DFT results

Q: What does r2SCAN+D3(BJ) give for C₁₀H₈I₂N₂Pt (C2/c) (under an applied pressure of 4 GPa)?
A: The lowest optical-branch frequency at the BZ center (negative for an imaginary mode) is 21.63 1/cm.

Q: What does DFT (PBEsol) give for C₄H₁₂I₄N₂ (P1̄)?
A: The lowest optical-branch frequency at the BZ center (negative for an imaginary mode) is 29.07 1/cm, the relative permittivity εr (electronic contribution, averaged over directions) is 4.367 and the long-wavelength index of refraction (isotropic average) is 2.090.